{"compound": "K3AlF6", "space_group": "Fm-3m", "system": "holes", "method": "r²SCAN + spin-orbit coupling", "remark": "The holes are so heavy that they may hop rather than move in bands, which the calculation assumes", "Seebeck coefficient at 900 K (doping 1e+18 per cm³) [μV/K]": 909, "Seebeck coefficient at 900 K (doping 1e+19 per cm³) [μV/K]": 710, "Seebeck coefficient at 900 K (doping 1e+20 per cm³) [μV/K]": 512, "Seebeck coefficient at 900 K (doping 1e+21 per cm³) [μV/K]": 312}
{"compound": "Ag2Sc2ZrS6", "space_group": "P-31m", "system": "holes", "method": "HSE06 + spin-orbit coupling", "Seebeck coefficient at 900 K (doping 1e+18 per cm³) [μV/K]": 733, "Seebeck coefficient at 900 K (doping 1e+19 per cm³) [μV/K]": 535, "Seebeck coefficient at 900 K (doping 1e+20 per cm³) [μV/K]": 337, "Seebeck coefficient at 900 K (doping 1e+21 per cm³) [μV/K]": 143}
{"compound": "tetragonal LaOF", "space_group": "P4/nmm", "system": "electrons", "method": "HSE06 + spin-orbit coupling", "Seebeck coefficient at 900 K (doping 1e+18 per cm³) [μV/K]": -865, "Seebeck coefficient at 900 K (doping 1e+19 per cm³) [μV/K]": -667, "Seebeck coefficient at 900 K (doping 1e+20 per cm³) [μV/K]": -469, "Seebeck coefficient at 900 K (doping 1e+21 per cm³) [μV/K]": -270}
{"compound": "tetragonal SrHfO3", "space_group": "I4/mcm", "system": "hole transport", "method": "r²SCAN + spin-orbit coupling", "Seebeck coefficient at 900 K (doping 1e+18 per cm³) [μV/K]": 883, "Seebeck coefficient at 900 K (doping 1e+19 per cm³) [μV/K]": 685, "Seebeck coefficient at 900 K (doping 1e+20 per cm³) [μV/K]": 487, "Seebeck coefficient at 900 K (doping 1e+21 per cm³) [μV/K]": 292}